First-principles data

1. Fe2CoPd in P4/mmm, No. 123, (110) surface, 3.9 Å film: PET-OMat-S (machine-learned potential) surface energy σ 2.0 J m⁻²
2. BaSrCl4 in P4/mmm, No. 123, (101) surface, 4.1 Å film: PBEsol+D3 surface energy σ 0.3 J m⁻²
3. AlGaP2 in P3m1, (11-20) surface, 9.7 Å film: DFT (PBE) surface energy σ 0.7 J m⁻²
4. CsNaAu2 in P4/mmm, No. 123, (110) surface, 8.3 Å film: SevenNet-l3i5 (machine-learned potential) surface energy σ 0.2 J m⁻²
5. niningerite (magnesium sulfide), (001) surface, 10.4 Å film: r2SCAN meta-GGA (remark: doubtful: it includes the strain energy of another functional's geometry) surface energy σ 0.5 J m⁻²
6. Ga5AsSb4 in Imm2, No. 44, (100) surface, 4.3 Å film: DFT (PBE) surface energy σ 0.4 J m⁻²
7. TaNb5N6 in P-62m, No. 189, (10-10) surface, 8.9 Å film: r2SCAN meta-GGA surface energy σ 3.2 J m⁻²
8. In2CO in P3m1, (11-20) surface, 7.4 Å film: r2SCAN meta-GGA surface energy σ 1.0 J m⁻²
9. ordered chalcopyrite zinc tin phosphide, (110) surface, 7.9 Å film: DFT-LDA surface energy σ 0.9 J m⁻²
10. GST in Cm, No. 8, (010) surface, 6.0 Å film: revPBE (remark: doubtful: it includes the strain energy of another functional's geometry) surface energy σ 0.0 J m⁻²
11. L11 NiCu in R-3m, No. 166, (10-10) surface, 4.3 Å film: PW91 (remark: doubtful: it includes the strain energy of another functional's geometry) surface energy σ 2.3 J m⁻²
12. Pb2SSe in P4mm, (110) surface, 15.3 Å film: r2SCAN meta-GGA surface energy σ 0.2 J m⁻²
13. monoclinic bismuth oxide, (010) surface, 16.2 Å film: rSCAN (remark: doubtful: it includes the strain energy of another functional's geometry) surface energy σ 0.3 J m⁻²
14. chalcopyrite copper aluminum diselenide, (110) surface, 5.9 Å film: DFT (PBE) (remark: doubtful: it includes the strain energy of another functional's geometry) surface energy σ 0.4 J m⁻²
15. Ta3CN2 in Amm2, (010) surface, 4.6 Å film: SevenNet-l3i5 (machine-learned potential) surface energy σ 2.5 J m⁻²
16. PtNiGe2 in P21/m, No. 11, (010) surface, 5.4 Å film: DFT (PBE) (remark: doubtful: it includes the strain energy of another functional's geometry) surface energy σ 1.3 J m⁻²